First-principles data

| formula | symmetry | functional | formation energy [eV/atom] | experiment |
|---|---|---|---|---|
| CdTiO3 | Pnma | r²SCAN | -2.52 | CdTiO3 (α): formation enthalpy -294.42 kcal/mol (298 K) |